Calculated properties

* intermediate in the aqueous cleavage of the Si-H bond of Si(OSiH3)3-H (a cluster model of silicon's native oxide) by HF with H3O⁺, 3 further explicit waters, etchant at 1 mol/L, its parts already together, associative path; at this point: adduct: B3LYP-D4/C-PCM d(Si–H) for the bond to the leaving group 1.476 Å, silicon–fluorine distance in the new bond 1.748 Å, entering group–reaction centre–leaving group bond angle 89 deg
* gas-phase silylation reaction SiH₂Cl₂ + SiH₄ → SiH₃SiHCl₂ + H₂: ωB97X-D3(BJ) distance between the Si and H atoms of the reacting bond in the first reactant 1.47 Å, Mayer bond order (MBO) of the reactive Si–H bond in the first reactant 0.94, net charge on the Si atom in reactant 1 by Hirshfeld partitioning 0.35 e, R_H–Si (reacting bond in reactant 2) 1.48 Å, Mayer bond order of the reacting H-Si bond in the second reactant 0.96
* first intermediate in the aqueous cleavage of the Si-H bond of Si(AsH2)(SiH3)(OH)-H (a cluster model of silicon with arsenic) by F⁻, 3 further explicit waters, etchant at 1 mol/L, associative path; at this point: adduct: B3LYP-D4/C-PCM d(Si–H) for the bond to the leaving group 1.491 Å, silicon–fluorine distance in the new bond 1.797 Å, entering group–reaction centre–leaving group bond angle 89 deg
* gaseous SiH(NHtBu)2⁻, singlet, anion of: bis(tert-butylamido)hydridosilicon: ωB97X-D3(BJ) distance between the central Si atom and a coordinating H atom 1.542 Å, shortest distance from the central silicon atom to a ligand nitrogen atom 1.807 Å, longest centre–ligand distance r_max(Si–N) 1.845 Å, smallest ∠(H–Si–N) 92 deg, maximum H-Si-N angle 99 deg, angle subtended at Si by two N atoms 105 deg
* the gas-phase oxidative addition MoCp2 + SiH4 → MoH(SiH3)Cp2: ωB97X-D3(BJ) separation in the product of the silicon and hydrogen atoms whose bond was cleaved 2.35 Å, Mayer bond index for the cleaved Si-H bond in the product 0.07, new Mo–Si bond length in the product 2.49 Å, MBO of the newly formed Mo–Si bond in the product 0.89, new Mo–H bond length in the product 1.68 Å, MBO of the newly formed Mo–H bond in the product 0.76
* second transition state in the aqueous cleavage of the Si-H bond of SiH3-H by HF2⁻, 3 further explicit waters, etchant at 1 mol/L, associative path; at this point: Si-H breaks and H transfer: B3LYP-D4/C-PCM d(Si–H) for the bond to the leaving group 1.779 Å, abs(ν_imag) 542 cm⁻¹
* the second transition state in the aqueous cleavage of the Si-H bond of Si(OSiH3)2(SiH3)-H (a cluster model of silicon's native oxide) by HF2⁻, 3 further explicit waters, etchant at 1 mol/L, associative path; at this point: Si-F forms, Si-O breaks and H transfer: B3LYP-D4/C-PCM d(Si–H) for the bond to the leaving group 1.473 Å, abs(ν_imag) 56 cm⁻¹, bond-forming Si–F distance 3.501 Å, entering group–reaction centre–leaving group angle 119 deg
* second transition state in the aqueous cleavage of the Si-H bond of Si(AsH2)(SiH3)(OH)-H (a cluster model of silicon with arsenic) by OH⁻, 3 further explicit waters, etchant at 1 mol/L, associative path; at this point: Si-H breaks: B3LYP-D4/C-PCM d(Si–H) for the bond to the leaving group 2.802 Å, abs(ν_imag) 82 cm⁻¹